Calculated properties

SnMoS₂Se₂ (space group Pm, no. 6), at 8 GPa
functional: BEEF-vdW
electronic density of states near the Fermi level (within about 0.2 eV): 0.487 states/eV per atom